Q: What does r2SCAN+U give for triclinic V₄O₅(PO₄)₂ (space group #1)?
A: The hole mass (at 12° from b) is 6.3 m_e, the hole mass (at 31° from [1−11]) is 9.6 m_e and the hole mass (at 3° from [10−1]) is 21 m_e.